compound; theory; remark; result
hexagonal AlN (10-10)/cubic BaS (100); r²SCAN+rVV10; -; "ideal work of separation 0.758 J m⁻²; shortest interfacial contact distance 2.47 angstrom; interface dipole (ID) 1.74 eV"
tetragonal PtS (100)/orthorhombic SrZnO2 (101); r²SCAN+rVV10; -; "ideal work of separation 1.85 J m⁻²; shortest interfacial contact distance 2.14 angstrom; interface dipole (ID) 1.84 eV"
Pnma NiSi(111) on I4/mmm Bi2O2Se(101), fit 2; r²SCAN+rVV10; this method failed a lab check: work of separation; ideal work of separation 1.24 J m⁻²
P63/mmc Mg(0001) on P6222 NbGe2(0001); r²SCAN+rVV10; -; "ideal work of separation 2.01 J m⁻²; shortest interfacial contact distance 2.65 angstrom; contact potential difference (CPD) -0.424 eV"